TASK predicts that B₆NP₅ in Pmm2 (-3% biaxial strain in the (001) plane) (remark: doubtful) has a conduction-band effective mass of 0.40 mₑ.